Calculated properties

[rVV10] TaSn3S8 (space group C2/m), sheet, 1 layer: DOS within ~0.2 eV of EF = 0.169 states/eV per atom